Calculated properties

Crystal & Symmetry & System & Theory & Remark & Result \\
\hline
a free-standing (100) film of 6 cation layers cut from antipolar orthorhombic (Pbca) HfO2 & - & indexed on a 10.0 × 5.2 × 5.0 Å cell, in-plane lattice relaxed, with areas as cut, bare & LDA on r2SCAN+rVV10 geometries & not checked against measurements & surface energy (mean of both faces) 2.17 J/m²; energy relative to the bulk monoclinic (P21/c) phase 621.5 meV per cation; energy of the crystal that it was cut from relative to the bulk monoclinic (P21/c) phase 28.9 meV per cation; magnitude of the difference between its faces' vacuum levels 0.00 eV \\
CuAl intermetallic & C2/m & (1 0 0)-oriented surface, outer planes as cut: Cu/Al/Al/Cu at depths of 0.0/0.1/0.5/1.3 Å, axes: 12.1 × 4.1 × 6.9 Å & r2SCAN+rVV10//rev-vdW-DF2 & not checked against measurements & surface energy 1.68 J/m² \\